With r²SCAN, we obtain for NaBa2Ag(BO3)2 (No. 14) a magnetic moment of 0.00 μ_B/atom.